First-principles data

Task: estimate the RPBE//rev-vdW-DF2 result for dissociation of adsorbed Si₂H₆ into 2 adsorbed SiH₃ on Mo(110) at an O precoverage of 10.7 nm⁻² (1.12 nm² cell) (remark: the layer has a lower arrangement that the search missed; the layer rearranges into a higher form than its reference, and a lower one may exist).
Answer: transition-state energy referenced to the vapour-phase reactant 0.94 eV

Task: estimate the optB88-vdW//rev-vdW-DF2 result for the reaction Ru(EtCp)(dmpd)* → Ru(EtCp)* + dmpd* on Ru(0001) precovered with 0.6 dmpd per nm² (1.59 nm² cell, dmpd: 2,4-dimethylpentadienyl) (remark: the same calculation in rev-vdW-DF2 missed its lab check on clean surfaces' barriers; the path may rise further; any barrier to entering the layer is left out; only an estimate, as no saddle converged; further bonds break past the saddle).
Answer: transition-state energy referenced to the vapour-phase reactant -0.32 eV

Q: What does RPBE//rev-vdW-DF2 give for the surface reaction RhCl(CO)₂_ads → Rh(CO)₂_ads + Cl_ads on Rh(111) with 6.0 × 10¹⁴ cm⁻² of preadsorbed NH (1.01 nm² cell) (remark: the barrier may be too high, as the path starts above the reactants' lowest state; the saddle has no imaginary mode on a rigid slab)?
A: The transition-state energy referenced to the vapour-phase reactant is -0.95 eV and the ΔΔE_TS (covered − clean, each vs. gas phase) is 0.78 eV.

Q: What does RPBE//rev-vdW-DF2 give for the reaction SiHI3* → SiHI2* + I* on Si-terminated C54-TiSi2(111)?
A: The transition-state energy referenced to the vapour-phase reactant is 0.73 eV.

Q: What does r2SCAN+rVV10//rev-vdW-DF2 give for F–H bond scission in adsorbed HF on Ir(211) with a F precoverage of 14.6 × 10^14 cm⁻² (1.09 nm² cell) (remark: the same calculation in rev-vdW-DF2 missed its lab check on clean surfaces' barriers; the layer has a lower arrangement that the search missed; the layer rearranges into a higher form than its reference, and a lower one may exist; only an estimate, as no saddle converged)?
A: The transition-state energy referenced to the vapour-phase reactant is 0.97 eV and the ΔΔE_TS (covered − clean, each vs. gas phase) is 1.04 eV.

Q: What does RPBE//rev-vdW-DF2 give for the reaction Al(CH3CH(CH2)CH3)2(iPr-amd)* → Al(CH3CH(CH2)CH3)(iPr-amd)* + CH3CH(CH2)CH3* on Al-terminated θ-CuAl2(001) (iPr-amd: N,N'-diisopropylacetamidinate)?
A: The transition-state energy referenced to the vapour-phase reactant is 1.64 eV.

Q: What does r2SCAN+rVV10//rev-vdW-DF2 give for I loss from adsorbed SiI₃N(C(CH₃)(NCH(CH₃)₂))(CH(CH₃)₂) to give SiI₂N(C(CH₃)(NCH(CH₃)₂))(CH(CH₃)₂)* and I* on the Si termination of CoSi₂(111) (remark: the same calculation in rev-vdW-DF2 missed its lab check)?
A: The transition-state energy referenced to the vapour-phase reactant is -0.11 eV.

Task: estimate the optB88-vdW//rev-vdW-DF2 result for the reaction SiHCl3* → SiCl3* + H* on Si-terminated tetragonal MoSi2(112) precovered with 12.1 O per nm² (1.24 nm² cell) (remark: the same calculation in rev-vdW-DF2 missed its lab check on clean surfaces' barriers; the layer has a lower arrangement that the search missed; the surface itself rearranges; may include a further rebuilding of the surface; only an estimate, as no saddle converged).
Answer: transition-state energy referenced to the vapour-phase reactant 0.29 eV

Task: estimate the optB88-vdW//rev-vdW-DF2 result for the reaction AlH2F* → AlHF* + H* on Al/Ir-terminated IrAl(110) (remark: the same calculation in rev-vdW-DF2 missed its lab check).
Answer: transition-state energy referenced to the vapour-phase reactant -3.19 eV

Task: estimate the RPBE//rev-vdW-DF2 result for the reaction SiHCl3* → SiHCl2* + Cl* on Co(0001) (remark: it probably has a faster way to split; the saddle is mainly another motion than the bond's breaking; a reactant or product has no intact minimum; further bonds break past the saddle).
Answer: transition-state energy referenced to the vapour-phase reactant 1.28 eV

Task: estimate the rev-vdW-DF2 result for dissociation of adsorbed SiBr₂I₂ into SiBrI₂* and Br* on Si-terminated t-WSi₂(112) (tetragonal) (remark: this method missed its lab check).
Answer: transition-state energy referenced to the vapour-phase reactant -1.07 eV

Q: What does RPBE//rev-vdW-DF2 give for SiCl₃F(ads) → SiCl₂F(ads) + Cl(ads) on Si-terminated NiSi₂(111)?
A: The transition-state energy referenced to the vapour-phase reactant is 1.24 eV.